At the LDA level, the (11$\bar{2}$0) face of rhombohedral Li$_{2}$HCl (space group R$\bar{3}$m, No. 166) (film 8.3 angstroms in thickness) shows an E$_{vac}$ − E$_{VBM}$ of 5.4 eV.